DFT results

Formula, System, Functional, Remark, Solute energy relative to that at its most favourable site in bulk Ru (negative values indicate a segregation tendency) [eV]
interstitial O at the asymmetric 86° grain boundary (8 -9 1 5)/(4 -3 -1 -15) in hcp Ru, "site ranked 42 of 143 from the most stable by a learned potential, 0.97 solute atoms per nm²", DFT (PBEsol), not checked against measurements, -1.72